## ZnSnF6 (R-3)
r2SCAN results
shear elastic modulus: 28 GPa
Young's modulus E: 61 GPa

## orthorhombic antiperovskite Ca3AsN, (010) surface plane
r2SCAN results
specific surface energy: 0.88 J/m²

## trigonal Cu2ScInO4 (P-3m1)
the study of doping limits (r2SCAN, against HSE06's band edges) results
p-type Fermi level limit above E_v: -0.30 eV
upper limit of the Fermi level under n-type doping, measured down from the CBM: 0.44 eV

## Pd5Pt3SiAs15 (R3), (01-12) surface, slab: large
the study of adsorption in HSE06 (starting from r2SCAN's structures) results
remark: on one of two sides that nearly tie
E_ad of H using HSE06: -0.31 eV
E_ad of S using HSE06: 0.15 eV
HSE06 adsorption energy difference ΔE_H* − ΔE_S*: -0.46 eV

## β-gallium(II) sulfide (P63/mmc)
HSE06 results
calculated minimum direct band gap: 2.74 eV
calculated SOC-corrected band gap: 2.31 eV
observed: smallest direct gap = 3.1 eV (hexagonal layered), band gap = 2.5 eV

## tetragonal Lu2Zn4HfO4S5 (I-4m2), (103) surface plane
r2SCAN results
specific surface energy: 0.84 J/m²

## orthorhombic K8Hg2In5VTe16 (Cmm2)
r2SCAN+rVV10 results
remark: the magnetic order is undecided
maximum on-site magnetic moment: 1.34 Bohr magnetons
net magnetization: 0.01 T
magnitude of the spin polarisation P at the Fermi energy: 23 %
energetic preference for ferromagnetism over the lowest-lying alternative ordering: -1 meV per magnetic atom

## CuTcO4 (Pbcn), (010) surface
r2SCAN+U+rVV10 results
specific surface energy: 0.31 J/m²